{"compound": "initially bare Al(110), then modified (added F: 6.7 per nm²)", "system": "recoil ejection of AlF from the surface, kick along the outward normal to the group AlF as a whole, which has 4 Al-F bonds to the surface and whose Al lies 1.64 Å below the highest atom, 0.90 nm² cell at 0 K, one trajectory after a recoil of 8.25 eV", "method": "r2SCAN molecular dynamics", "F_restoring on AlF at t = 9.04 fs [eV/Å]": 5.37, "F_restoring on AlF at t = 21.25 fs [eV/Å]": 6.37, "F_restoring on AlF at t = 37.35 fs [eV/Å]": 2.73, "F_restoring on AlF at t = 63.5 fs [eV/Å]": -0.01, "F_restoring on AlF at t = 92.76 fs [eV/Å]": -0.01}